{"formula": "Hf3RuAl3Si2", "sg": "P-62m", "xc": "r2SCAN", "mean interband ε2 from 800 to 2500 nm": 31}
{"formula": "CrGeTe4", "sg": "Imma", "xc": "r2SCAN+rVV10", "volume [Å³/atom]": 27.7}
{"formula": "Cr3Ti(PO4)6", "sg": "P1", "xc": "r2SCAN+U shifted to the HSE06 gap", "refractive index at 589 nm (at 8° from a)": 1.40, "refractive index at 589 nm (at 25° from b)": 1.56, "refractive index at 589 nm (nearly perpendicular to the ab plane)": 1.74}
{"formula": "ZrCuSiAs", "sg": "P4/nmm", "xc": "r2SCAN", "unscreened plasma energy of free electrons [eV]": 3.32, "least unscreened plasma energy over polarisations [eV]": 2.08, "lowest plasmon [eV]": 18.37, "sunlight absorbed by an opaque piece [%]": 50, "daylight through a 10 nm film [%]": 23, "width of hyperbolic range [eV]": 0.00}
{"formula": "HfZn3", "sg": "P6_3/mmc", "xc": "r2SCAN", "formation energy [eV/atom]": -0.23}
{"formula": "SrNi3Ge2", "sg": "P6_3/mmc", "xc": "r2SCAN", "permittivity at 633 nm (ε1)": -2.8, "permittivity at 633 nm (ε2)": 10}
{"formula": "PdIBr4", "sg": "P-1", "xc": "r2SCAN+rVV10", "hole density of states mass [m_e]": 6.6, "effective density of valence states at 300 K [per cm³]": 4.2e+20, "distance to the next valence band of its spin [eV]": 0.06}
{"formula": "C18H15Cl3N2Zn", "sg": "P-1", "xc": "r2SCAN+rVV10 shifted to the HSE06 gap", "refractive index at long wavelengths": 1.87, "electronic permittivity": 3.51, "refractive index at 589 nm": 1.95, "birefringence at long wavelengths": 0.489, "birefringence at 589 nm": 0.577, "Abbe number": 15}